Computed values

Task: estimate the rev-vdW-DF2 result for the decomposition step of surface-bound cyclic C(CH2CH3)CH2CH2CH2CH2CH to cyclic C(CH2CH3)CH2CH2CH2CHCH plus adsorbed H on Ru(10-15).
Answer: C-H distance in the transition state (breaking bond) 1.44 Å, magnitude of the transition state's imaginary frequency (rigid slab) 736 cm-1, net Bader charge on the adsorbate in the transition state -0.25 e and zero-point correction to the forward barrier -0.10 eV

Q: What does transition-state theory on HSE06-D3(BJ)//r²SCAN+rVV10 give for tricarbonyl(trimethylenemethane)ruthenium adsorbed on a full inhibitor layer of HCOOH (bound by HCOOH + NH2* → CHO2* + NH3; 4.3 per nm²), less one molecule per cell, on amorphous Si3N4 surface with 4.3 NH2 nm⁻² and 4.3 NH nm⁻² (1.16 nm² cell, gas at 10 Pa) (remark: not checked against measurements; one patch of a glass that a learned potential made; the slab has a lower form; with estimated vibrations)?
A: The log10 of the equilibrium fractional coverage by the intact molecule, ignoring reactions (250 °C) is -8.1.